Computed values

Calculations on ScHfZrZn3 (I4/mmm, tetragonal) with vdW-DF3-opt1 (remark: doubtful: it includes the strain energy of another functional's geometry) yield an E_mix (ref. ScZr2Zn3 and ScHf2Zn3, both P4/mmm) of 0.458 meV atom⁻¹.